decomposition of Al(C2H5)2Br* to Al(C2H5)Br* + C2H5* on D0₂₃-structured (I4/mmm) ZrAl3(110) with Al termination
functional: harmonic transition-state theory on r2SCAN+rVV10//rev-vdW-DF2
remark: the same calculation in rev-vdW-DF2 missed its lab check on barriers; no saddle, as the path falls straight to the products
base-10 logarithm of the forward reaction rate constant in s⁻¹ at 200 °C: 11.7
base-10 logarithm of the forward reaction rate constant in s⁻¹ at 300 °C: 11.8
base-10 logarithm of the forward reaction rate constant in s⁻¹ at 400 °C: 11.9
log10 of the reverse rate constant in s⁻¹ at 300 °C, per site at unit coverages: 10.8
log10 of the reactive uptake coefficient per gas-surface collision at T = 300 °C: 0.0

Ir(CH2CHCH2)3* → Ir(CH2CHCH2)2* + CH2CHCH2* on Ir(211) precovered with 7.7 O atoms/nm², surface cell area 1.82 nm²
functional: harmonic transition-state theory on RPBE//rev-vdW-DF2
remark: may be too fast, as any rise to the separated fragments isn't counted
base-10 logarithm of the forward reaction rate constant in s⁻¹ at 200 °C: -12.2
base-10 logarithm of the forward reaction rate constant in s⁻¹ at 300 °C: -8.0
base-10 logarithm of the forward reaction rate constant in s⁻¹ at 400 °C: -5.0
log₁₀ of the reaction probability per gas-surface collision at 300 °C, without blocking by the layer: -27.2

SiH3Br* → SiH2Br* + H* on the Si/Ti-terminated C54-TiSi2(131) surface (lattice parameters a < b < c)
functional: harmonic transition-state theory on optB88-vdW//rev-vdW-DF2
remark: the same calculation in rev-vdW-DF2 missed its lab check on barriers; it probably has a faster way to split
base-10 logarithm of the forward reaction rate constant in s⁻¹ at 200 °C: 12.9
base-10 logarithm of the forward reaction rate constant in s⁻¹ at 300 °C: 12.9
base-10 logarithm of the forward reaction rate constant in s⁻¹ at 400 °C: 12.9
log10 of the reverse rate constant in s⁻¹ at 300 °C, per site at unit coverages: 10.0
log10 of the reactive uptake coefficient per gas-surface collision at T = 300 °C: 0.0

reaction Ru(EtCp)(dmpd)* → Ru(dmpd)* + (EtCp)* on Ru(10-15) precovered with 5.9 NH per nm², 1.69 nm² cell, dmpd: 2,4-dimethylpentadienyl
functional: harmonic transition-state theory on rev-vdW-DF2
remark: this method missed its lab check on clean surfaces' barriers; the layer rearranges into a higher form than its reference, and a lower one may exist; the barrier may be far too high, as the path may not begin at the reactant's lowest pose; the saddle has no imaginary mode on a rigid slab; the search may have missed a lower arrangement of the layer; may be too fast, as any rise to the separated fragments isn't counted
base-10 logarithm of the forward reaction rate constant in s⁻¹ at 200 °C: 8.7
base-10 logarithm of the forward reaction rate constant in s⁻¹ at 300 °C: 9.5
base-10 logarithm of the forward reaction rate constant in s⁻¹ at 400 °C: 10.0

the reaction Al(C2H5)3* → Al(C2H5)2* + C2H5* on Al-terminated γ-TiAl(110) precovered with 6.6 C2H5 per nm², 1.37 nm² cell
functional: harmonic transition-state theory on RPBE//rev-vdW-DF2
remark: the surface itself rearranges; an adsorbed state may be short-lived; the barrier may be too high, as the path starts above the reactants' lowest state; the saddle has no imaginary mode on a rigid slab; the layer rearranges into a higher form than its reference, and a lower one may exist; may include a further rebuilding of the surface; may be too fast, as any rise to the separated fragments isn't counted; the reactant is unbound in this method, so this means little
base-10 logarithm of the forward reaction rate constant in s⁻¹ at 200 °C: -46.4
base-10 logarithm of the forward reaction rate constant in s⁻¹ at 300 °C: -36.7
base-10 logarithm of the forward reaction rate constant in s⁻¹ at 400 °C: -29.9

reaction Ni(acac)2* + H* → Ni(acac)* + Hacac* on Ni/Si-terminated NiSi(010) (axes b < a < c), Hacac: acetylacetone (enol), acac: acetylacetonate
functional: harmonic transition-state theory on RPBE//rev-vdW-DF2
remark: the surface itself rearranges; a lower minimum lies just before the saddle; may include a sideways shift of the top layer, which this method favours; only an estimate, as no saddle converged
log10 of the forward reaction rate per site in s⁻¹ at unit coverages and 200 °C: 1.0
log10 of the forward reaction rate per site in s⁻¹ at unit coverages and 300 °C: 3.0
log10 of the forward reaction rate per site in s⁻¹ at unit coverages and 400 °C: 4.4

CH2NCH* → CH2NC* + H* on Al/Cu-terminated η2-CuAl(001) (axes b < c < a)
functional: harmonic transition-state theory on RPBE//rev-vdW-DF2
base-10 logarithm of the forward reaction rate constant in s⁻¹ at 200 °C: -0.9
base-10 logarithm of the forward reaction rate constant in s⁻¹ at 300 °C: 1.7
base-10 logarithm of the forward reaction rate constant in s⁻¹ at 400 °C: 3.6
log10 of the reverse rate constant in s⁻¹ at 300 °C, per site at unit coverages: 8.1

reaction Si3H8* → SiH3SiH2* + SiH3* on Si-terminated tetragonal WSi2(112) precovered with 9.6 CO per nm², surface cell area 1.24 nm²
functional: harmonic transition-state theory on optB88-vdW//rev-vdW-DF2
remark: the same calculation in rev-vdW-DF2 missed its lab check on clean surfaces' barriers; the surface itself rearranges; the layer rearranges into a lower form than its reference; the layer has a lower arrangement that the search missed; counts from the reactant's rearranged layer; the search may have missed a lower arrangement of the layer; may include a further rebuilding of the surface; the layer is metastable; a lower path may have been missed; no saddle, and the path may rise further
base-10 logarithm of the forward reaction rate constant in s⁻¹ at 200 °C: -15.3
base-10 logarithm of the forward reaction rate constant in s⁻¹ at 300 °C: -10.3
base-10 logarithm of the forward reaction rate constant in s⁻¹ at 400 °C: -6.7

elementary step SiH4* + Cl* ⟶ SiH3* + HCl* on Cl-precovered Rh(211) at 5.6 Cl per nm², surface cell area 1.07 nm²
functional: harmonic transition-state theory on optB88-vdW//rev-vdW-DF2
remark: the same calculation in rev-vdW-DF2 missed its lab check on clean surfaces' barriers; an adsorbed state may be short-lived; only a state on top of the layer, and a chemisorbed one may have been missed; it may split as it lands; only an estimate, as no saddle converged
log10 of the forward reaction rate per site in s⁻¹ at unit coverages and 200 °C: 6.5
log10 of the forward reaction rate per site in s⁻¹ at unit coverages and 300 °C: 7.3
log10 of the forward reaction rate per site in s⁻¹ at unit coverages and 400 °C: 7.8

MoOCl4* → MoOCl3* + Cl* on H-precovered, Si-terminated tetragonal MoSi2(112) (7.3 H/nm²), surface cell area 1.24 nm²
functional: harmonic transition-state theory on optB88-vdW//rev-vdW-DF2
remark: the same calculation in rev-vdW-DF2 missed its lab check on clean surfaces' barriers; the layer rearranges into a higher form than its reference, and a lower one may exist; the saddle has no imaginary mode on a rigid slab; the surface itself rearranges; may be too fast, as any rise to the separated fragments isn't counted
base-10 logarithm of the forward reaction rate constant in s⁻¹ at 200 °C: 9.4
base-10 logarithm of the forward reaction rate constant in s⁻¹ at 300 °C: 10.0
base-10 logarithm of the forward reaction rate constant in s⁻¹ at 400 °C: 10.4

Cl transfer to the surface (Si2Cl6* → SiCl2SiCl3* + Cl*) on the Si-terminated Mo3Si(110) slab with a preadsorbed F layer of 14.8 atoms nm⁻², slab cell with a surface area of 1.35 nm²
functional: harmonic transition-state theory on rev-vdW-DF2
remark: this method missed its lab check on clean surfaces' barriers; the surface itself rearranges; the layer rearranges into a lower form than its reference; the layer has a lower arrangement that the search missed; counts from the reactant's rearranged layer; the top may be too high, as its layer is in a higher form than the reactant's; may include a further rebuilding of the surface; a lower path may have been missed; may be too fast, as any rise to the separated fragments isn't counted
base-10 logarithm of the forward reaction rate constant in s⁻¹ at 200 °C: -14.1
base-10 logarithm of the forward reaction rate constant in s⁻¹ at 300 °C: -9.6
base-10 logarithm of the forward reaction rate constant in s⁻¹ at 400 °C: -6.5

the reaction CH3CH2OH* + O* → CH3CH2O* + OH* on Mo(110) precovered with 10.7 O per nm², 1.12 nm² cell
functional: harmonic transition-state theory on r2SCAN+rVV10//rev-vdW-DF2
remark: the same calculation in rev-vdW-DF2 missed its lab check on clean surfaces' barriers; the layer has a lower arrangement that the search missed; the layer rearranges into a higher form than its reference, and a lower one may exist
log10 of the forward reaction rate per site in s⁻¹ at unit coverages and 200 °C: 6.3
log10 of the forward reaction rate per site in s⁻¹ at unit coverages and 300 °C: 7.4
log10 of the forward reaction rate per site in s⁻¹ at unit coverages and 400 °C: 8.1
log10 of the reverse rate constant in s⁻¹ at 300 °C, per site at unit coverages: 1.5

SiH3CH3* → CH3* + SiH3* over CoSi(100) terminated by Co and Si, PF3 precoverage 4.3 nm⁻², surface cell area 1.17 nm²
functional: harmonic transition-state theory on RPBE//rev-vdW-DF2
base-10 logarithm of the forward reaction rate constant in s⁻¹ at 200 °C: -6.4
base-10 logarithm of the forward reaction rate constant in s⁻¹ at 300 °C: -3.1
base-10 logarithm of the forward reaction rate constant in s⁻¹ at 400 °C: -0.9
log10 of the reverse rate constant in s⁻¹ at 300 °C, per site at unit coverages: 1.4
log₁₀ of the reaction probability per gas-surface collision at 300 °C, without blocking by the layer: -20.0

reaction Ni(EtCp)2* + H* → Ni(EtCp)* + EtCpH* on Al-terminated Ni2Al3(10-11), EtCpH: 1-ethylcyclopentadiene
functional: harmonic transition-state theory on RPBE//rev-vdW-DF2
remark: the path may rise further; only an estimate, as no saddle converged
log10 of the forward reaction rate per site in s⁻¹ at unit coverages and 200 °C: 0.5
log10 of the forward reaction rate per site in s⁻¹ at unit coverages and 300 °C: 2.6
log10 of the forward reaction rate per site in s⁻¹ at unit coverages and 400 °C: 4.1
log10 of the reverse rate constant in s⁻¹ at 300 °C, per site at unit coverages: -18.0

CH2C(C)C(C)CH2* dissociation into CH2C(C)CC* and CH2* on the Al/Ru-terminated RuAl(110) surface
functional: harmonic transition-state theory on r2SCAN+rVV10//rev-vdW-DF2
remark: the same calculation in rev-vdW-DF2 missed its lab check on barriers; the slab's lower magnetic state isn't used
base-10 logarithm of the forward reaction rate constant in s⁻¹ at 200 °C: -0.8
base-10 logarithm of the forward reaction rate constant in s⁻¹ at 300 °C: 1.7
base-10 logarithm of the forward reaction rate constant in s⁻¹ at 400 °C: 3.5
log10 of the reverse rate constant in s⁻¹ at 300 °C, per site at unit coverages: 3.4

reaction Cu(hfac)(cod)* → Cu(hfac)* + cod* on Al-terminated θ-CuAl2(001) precovered with 3.8 CH3 per nm², 1.83 nm² cell, cod: 1,5-cyclooctadiene, hfac: hexafluoroacetylacetonate
functional: harmonic transition-state theory on rev-vdW-DF2
remark: this method missed its lab check on clean surfaces' barriers; the surface itself rearranges; a bond is so stretched that an adsorbate may be little more than its pieces; an adsorbed state may be short-lived; it may split as it lands; the saddle has no imaginary mode on a rigid slab; the search may have missed a lower arrangement of the layer; may be too fast, as any rise to the separated fragments isn't counted; further bonds break past the saddle
base-10 logarithm of the forward reaction rate constant in s⁻¹ at 200 °C: 3.1
base-10 logarithm of the forward reaction rate constant in s⁻¹ at 300 °C: 4.9
base-10 logarithm of the forward reaction rate constant in s⁻¹ at 400 °C: 6.1

reaction IrCl(CO)* → IrCl* + CO* on Al/Ir-terminated IrAl(110) precovered with 4.9 I per nm², surface cell area 1.02 nm²
functional: harmonic transition-state theory on RPBE//rev-vdW-DF2
base-10 logarithm of the forward reaction rate constant in s⁻¹ at 200 °C: -6.1
base-10 logarithm of the forward reaction rate constant in s⁻¹ at 300 °C: -2.8
base-10 logarithm of the forward reaction rate constant in s⁻¹ at 400 °C: -0.4
log10 of the reverse rate constant in s⁻¹ at 300 °C, per site at unit coverages: -4.1

reaction Hf(cyclo[CCHCHCHCH])(CH3)2(Cp)* → Hf(CH3)2(Cp)* + cyclo[CCHCHCHCH]* on Hf/N-terminated HfN(100)
functional: harmonic transition-state theory on RPBE//rev-vdW-DF2
remark: a much lower path may exist
base-10 logarithm of the forward reaction rate constant in s⁻¹ at 200 °C: -7.6
base-10 logarithm of the forward reaction rate constant in s⁻¹ at 300 °C: -4.0
base-10 logarithm of the forward reaction rate constant in s⁻¹ at 400 °C: -1.5
log10 of the reverse rate constant in s⁻¹ at 300 °C, per site at unit coverages: -4.7

Ni(CH2CHCH)(ads) → Ni(ads) + CH2CHCH(ads) on NiAl(110), mixed Al/Ni termination, Al(CH3) precoverage 6.4 nm⁻², surface cell area 0.94 nm²
functional: harmonic transition-state theory on rev-vdW-DF2
remark: this method missed its lab check on clean surfaces' barriers; the layer rearranges into a higher form than its reference, and a lower one may exist; an adsorbed state may be short-lived
base-10 logarithm of the forward reaction rate constant in s⁻¹ at 200 °C: 7.5
base-10 logarithm of the forward reaction rate constant in s⁻¹ at 300 °C: 8.5
base-10 logarithm of the forward reaction rate constant in s⁻¹ at 400 °C: 9.2
log10 of the reverse rate constant in s⁻¹ at 300 °C, per site at unit coverages: 8.1

the reaction SiF4* → SiF3* + F* on Ru/Si-terminated CsCl-type RuSi(110) precovered with 12.3 F per nm², 0.97 nm² cell
functional: harmonic transition-state theory on RPBE//rev-vdW-DF2
remark: the surface itself rearranges; the layer rearranges into a lower form than its reference; an adsorbed state may be short-lived; the layer has a lower arrangement that the search missed; counts from the reactant's rearranged layer; may include a further rebuilding of the surface; the reactant is unbound in this method, so this means little
base-10 logarithm of the forward reaction rate constant in s⁻¹ at 200 °C: -17.4
base-10 logarithm of the forward reaction rate constant in s⁻¹ at 300 °C: -12.3
base-10 logarithm of the forward reaction rate constant in s⁻¹ at 400 °C: -8.8

*MoOI3 → *MoI3 + *O on Mo5Si3(110) (Si-terminated)
functional: harmonic transition-state theory on r2SCAN+rVV10//rev-vdW-DF2
remark: the same calculation in rev-vdW-DF2 missed its lab check on barriers
base-10 logarithm of the forward reaction rate constant in s⁻¹ at 200 °C: 10.9
base-10 logarithm of the forward reaction rate constant in s⁻¹ at 300 °C: 11.3
base-10 logarithm of the forward reaction rate constant in s⁻¹ at 400 °C: 11.5
log10 of the reverse rate constant in s⁻¹ at 300 °C, per site at unit coverages: -1.2

reaction ScBr3* + Al* → ScBr2* + AlBr* on Al/Sc-terminated Al3Sc(111) precovered with 16.4 Al per nm², surface cell area 1.16 nm²
functional: harmonic transition-state theory on optB88-vdW//rev-vdW-DF2
remark: the same calculation in rev-vdW-DF2 missed its lab check on clean surfaces' barriers; the surface itself rearranges; the layer rearranges into a lower form than its reference; an adsorbed state may be short-lived; may be too fast, as any rise to the separated fragments isn't counted
log10 of the forward reaction rate per site in s⁻¹ at unit coverages and 200 °C: 6.3
log10 of the forward reaction rate per site in s⁻¹ at unit coverages and 300 °C: 7.4
log10 of the forward reaction rate per site in s⁻¹ at unit coverages and 400 °C: 8.2